Calculated properties

* K2SrZn2S4 (No. 12): DFT-PBEsol S-wave velocity of the polycrystalline material 2.132 km/s, θ_D from elastic constants 241.9 K